Computed values

Ga9Ni6Co2LiAs2 (P2/m, monoclinic); GGA-PBEsol; volume: 13.4 Å³/atom